DFT results

formula  space group  case  functional  MLIP molecular adsorption energy of CH4 (MLIP-relaxed structures) [eV]  E_ads(dissociated CH4, adjacent fragments, MLIP//MLIP) [eV]
orthorhombic LaIrIn  Pnma  (210) surface plane  PET-MAD  -0.29  -0.32